At the r²SCAN level, Be3CuMo2 (Cmcm) shows an energy of formation of -0.23 eV per atom.
At the r²SCAN level, SrPt9Sb2P3 (P63/mmc) shows an energy of formation of -0.56 eV per atom.